Computed values

cubic SrFeO3
functional: PBEsol+DMFT
largest long-lived d-shell local moment in the paramagnetic state: 3.699 Bohr magnetons
largest instantaneous d-shell magnetic moment: 3.866 Bohr magnetons

(10-10)-oriented FeCo4Pt surface (No. 191), t_film = 3.5 Å
functional: PBEsol+DMFT
largest long-lived d-shell local moment in the paramagnetic state: 2.669 Bohr magnetons
largest instantaneous d-shell magnetic moment: 2.847 Bohr magnetons

W2Co3Ni3 (R32), (10-10) surface, 3.9 Å film
functional: PBEsol+DMFT
largest long-lived d-shell local moment in the paramagnetic state: 1.085 Bohr magnetons
largest instantaneous d-shell magnetic moment: 1.694 Bohr magnetons
QP mass enhancement: 2.176

HfTiMo2N4 (C2/m), neutral Hf-on-Ti antisite, 32-atom cell
functional: PBEsol+DMFT
largest long-lived d-shell local moment in the paramagnetic state: 0.144 Bohr magnetons
largest instantaneous d-shell magnetic moment: 1.664 Bohr magnetons

FePtPdCu (I-4m2)
functional: PBEsol+DMFT
largest long-lived d-shell local moment in the paramagnetic state: 2.881 Bohr magnetons
largest instantaneous d-shell magnetic moment: 3.011 Bohr magnetons

D03-ordered Fe3Al
functional: PBEsol+DMFT
largest long-lived d-shell local moment in the paramagnetic state: 2.209 Bohr magnetons
largest instantaneous d-shell magnetic moment: 2.538 Bohr magnetons

Cs2FeF4 (No. 139)
functional: PBEsol+DMFT
largest long-lived d-shell local moment in the paramagnetic state: 3.921 Bohr magnetons
largest instantaneous d-shell magnetic moment: 3.930 Bohr magnetons

(11-20)-oriented CsCrSe2 surface (No. 166), t_film = 7.7 Å
functional: PBEsol+DMFT
largest long-lived d-shell local moment in the paramagnetic state: 3.279 Bohr magnetons
largest instantaneous d-shell magnetic moment: 3.466 Bohr magnetons

ZrFe6P4 (No. 187), neutral iron-on-phosphorus antisite defect (9-fold site), periodic cell with 33 atoms
functional: PBEsol+DMFT
largest long-lived d-shell local moment in the paramagnetic state: 0.274 Bohr magnetons
largest instantaneous d-shell magnetic moment: 1.775 Bohr magnetons

wurtzite GaP, niobium substitutional on gallium, 1-in-18 replacement
functional: PBEsol+DMFT
largest long-lived d-shell local moment in the paramagnetic state: 1.709 Bohr magnetons
largest instantaneous d-shell magnetic moment: 2.226 Bohr magnetons

LiSr3Ru2O9 (No. 147), neutral vacancy on the ruthenium sublattice, periodic cell with 45 atoms
functional: PBEsol+DMFT
largest long-lived d-shell local moment in the paramagnetic state: 1.381 Bohr magnetons
largest instantaneous d-shell magnetic moment: 2.039 Bohr magnetons

MnIr8 (No. 139), neutral nitrogen in an interstitial position, periodic cell with 27 atoms
functional: PBEsol+DMFT
largest long-lived d-shell local moment in the paramagnetic state: 1.410 Bohr magnetons
largest instantaneous d-shell magnetic moment: 2.513 Bohr magnetons